SevenNet-l3i5+D3(BJ) (machine-learned potential) predicts that a neutral Se self-interstitial in gray selenium (Se) (27-atom supercell, elemental reference states) has a defect formation enthalpy ΔHf of 0.95 eV.
PBE predicts that a neutral W vacancy (site 1 of 4) in ordered WS0.75Se1.25 in P3m1, trigonal (36-atom supercell, elemental reference states) (remark: doubtful: it includes the strain energy of another functional's geometry) has a defect formation enthalpy ΔHf of 4.81 eV.
PBEsol predicts that a neutral Ge vacancy in Si2CGe in R3m (28-atom cell, from the pure elements) (remark: doubtful) has a defect formation enthalpy ΔHf of -2.28 eV.
PBEsol predicts that a neutral Br vacancy in Na6O2BrCl in Fm-3m, cubic (40-atom supercell, elemental reference states) (remark: doubtful) has a defect formation enthalpy ΔHf of 4.06 eV.